[HSE06] O vacancy near the interface of SiO2 on Si0.75Ge0.25(110) at the in-plane lattice constant of Si, within a-SiO2, 0.6 Å beyond interface 2, first shell of 2 Si (remark: one site in one model; not converged with the cell's size; this method missed its lab check): effective correlation energy U (charge +1) = -2.57 eV